Within SevenNet-0 (machine-learned potential), Pb3HfTi2O9 in P4mm is found to have a volume of 14.0 Å³/atom. LiNiO6Cl in P312 (-1% biaxial strain in the (11-20) plane) was studied in PET-MAD-S 1.6 (machine-learned potential), where its energy relative to the unstrained cell equals 1.170 meV/atom and its mean in-plane stress, positive in tension equals -2.050 GPa. ZrMoPt<sub>4</sub>Si<sub>6</sub> in Pm (-0.75% uniaxial strain along [001]) was studied in PET-OMat-S (machine-learned potential), where its volume equals 15.6 Å³/atom. Within DFT-PBEsol, BiBa<sub>2</sub>NbO<sub>6</sub> in P4/mmm is found to have a volume of 15.7 Å³/atom. VCr<sub>2</sub>AlO<sub>6</sub> in R3 (+2% biaxial strain in the (0001) plane) was studied in DFT-PBE (remark: not the ground state), where its strain normal to the (0001) plane equals -1.738 %. Within DFT-PBEsol, Ru5Ni3 in Pmm2 is found to have a density of states within about 0.2 eV of the Fermi level of 1.206 states/eV per atom. Within rev-vdW-DF2, LuZn<sub>3</sub>PAs<sub>2</sub> in P-6m2 (+1% uniaxial strain along [0001], other dimensions held) is found to have a mean electron mass of 0.07 m_e. Within DFT-PBE, TiAlN2 in R3m is found to have a density of 3.722 g/cm³, a mean distance to the nearest neighbour of 1.935 Å, a lattice constant a of 3.168 Å, a lattice constant c of 15.84 Å and a mean distance from the Ti site to its 4 nearest neighbours of 1.991 Å. Within DFT-r2SCAN, SbBN2 in P-3m1 is found to have a computed smallest direct gap of 2.288 eV. CuIn<sub>3</sub> in I4/mmm (on the lattice of AgIn3) was studied in DFT-PBEsol, where its density of states within about 0.2 eV of the Fermi level equals 0.449 states/eV per atom and its mean Fermi velocity equals 12.29 10⁵ m/s. Within DFT-PBEsol, SrNb<sub>2</sub>C<sub>2</sub> in P2/m (+2% biaxial strain in the (010) plane) is found to have a volume of 17.4 Å³/atom. Within GFN1-xTB (tight binding), cubic BAs in F-43m (+1.12% shear strain between [110] and [001]) is found to have a hole mass (harmonic mean over directions) of 0.203 m_e, an energy relative to the unstrained cell of 0.793 meV/atom and a shear stress of 1.723 GPa. Within PBE+D3, Bi3SbSeTe5 in Cm (+1% biaxial strain in the (100) plane) is found to have an energy relative to the unstrained cell of 1.450 meV/atom and a mean in-plane stress, positive in tension of 0.697 GPa. Within DFT-PBEsol, Ga<sub>6</sub>P<sub>5</sub>As in P3m1 (+4.5% shear strain between [0001] and [1-100]) is found to have an energy relative to the unstrained cell of 5.295 meV/atom and a shear stress of 1.835 GPa. Within DFT-r2SCAN, Mg2ZnO3 in P-3m1 is found to have a hole mass (harmonic mean over directions) of 1.106 m_e. PdNi in R-3m was studied in DFT-PBEsol, where its density equals 10.80 g/cm³, its mean distance to the nearest neighbour equals 2.587 Å, its lattice constant a equals 2.651 Å, its lattice constant c equals 12.52 Å and its mean distance from the Pd site to its 12 nearest neighbours equals 2.619 Å.